Computed values

1. Li2MgN2Zn (R3m): r2SCAN+rVV10 with independent particles and HSE06's gap, at 589 nm birefringence Δn at 589 nm for a photon energy below the direct gap 0.014, real part of the refractive index at 589 nm (provided the direct gap exceeds the photon energy) 2.32
2. InLaSb2 (I4_1/amd): r2SCAN meta-GGA volume per atom 31.7 Å³ per atom